Formula & Space group & Theory & Reflectance (λ = 450 nm) [%] & Reflectance (λ = 550 nm) [%] & Reflectance (λ = 633 nm) [%] & Reflectance (λ = 650 nm) [%] \\
\hline
CaYMg2 & P4/mmm & r2SCAN & 46 & 49 & 57 & 59 \\